DFT results

Al1 As2 Ga2 In1 N2 (space group Pmm2), 1/1 superlattice
functional: PBE
average volume per atom: 18.2 Å3/atom

Ge4 S1 Se1 Te2 (space group Pm)
functional: r2SCAN+rVV10
mean interatomic distance between germanium and its 3 nearest neighbouring atoms: 2.630 Å

ordered In0.5Ga0.5Te, 2D slab, 2L, θ = 180°, Te atop Te
functional: r2SCAN+D4
remark: doubtful
electron affinity (EA): 3.81 eV

Mo1 S2 Se2 Ta1 (space group P-6m2), 2/2 superlattice
functional: rev-vdW-DF2
remark: doubtful
average DOS within approximately ±0.4 eV of the Fermi level: 0.353 states/eV per atom

half-Heusler MnCoSb
functional: optB86b-vdW
magnetic moment per atom: 1.00 μ_B/atom
experiment: saturation moment per atom = 1.33 μB (C1b)

CdSiSeTe2, sheet
functional: rSCAN
remark: doubtful
work function: 4.70 eV

Li4 O6 Se1 Te1 (space group P1), 1/1 superlattice
functional: LDA
average volume per atom: 11.3 Å3/atom

Br3 Ca1 Cs1 (space group P63/mmc)
functional: PBE0@PBE
computed electronic band gap: 6.22 eV

Ag2 As1 Ba2 Bi1 (space group P-6m2), 1/1 superlattice
functional: PBE+rVV10L
average volume per atom: 30.5 Å3/atom

Mg6 S1 Se5 (space group Cm)
functional: PBEsol
average volume per atom: 25.5 Å3/atom

ordered W0.5Mo0.5S2 (space group P-6m2)
functional: rev-vdW-DF2
density: 6.277 g cm⁻³
mean nearest-neighbour (NN) spacing: 2.415 Å
lattice constant a: 3.171 Å
c-axis length: 12.39 Å
mean interatomic distance between sulfur and its 3 nearest neighbouring atoms: 2.415 Å

AlGaAs2 (space group P3m1), 3 + 3 superlattice
functional: MACE-MPA-0+D3(BJ) (machine-learned potential)
arithmetic mean of the Voigt and Reuss shear moduli: 33.68 GPa
E_Hill: 88.99 GPa

Bi1 Sb1 Sn1 Te4, 2D slab, bilayer, parallel stacking, Te over Bi
functional: WC
remark: doubtful
ionization energy: 4.93 eV

KTlTeCl6 (space group R-3m), 2 + 2 superlattice
functional: r2SCAN
average volume per atom: 28.9 Å3/atom

C1 N1 Zr3 (space group R-3)
functional: PBE
average volume per atom: 15.1 Å3/atom

cubic CsPbCl3
functional: HSE06
computed electronic band gap: 2.61 eV